First-principles data

Within LAK on r²SCAN geometries, an O atom (neighbours Ga at 1.85 Å (which has 4 O), Zn at 2.23 Å (5 O), In at 2.23 Å (3 O), In at 2.25 Å (5 O); 4.51 Å from the defect) at an O vacancy holding one H (charge 0; as H on metal; the missing O was bonded to 1 In and 3 Zn; nearest metals Zn at 1.9 Å, Zn at 2.1 Å, Zn at 2.3 Å, In at 2.5 Å and Ga at 3.7 Å) in amorphous InGaZnO4 (cooled at 270 K/ps) (remark: a learned potential made the glass; the structure isn't a minimum in HSE06; this form is never the stable one in HSE06) is found to have a s contribution to the local spin moment in the PAW sphere of 0.011 electrons and a spin-up minus spin-down p occupancy of the atom's PAW sphere of 0.076 electrons.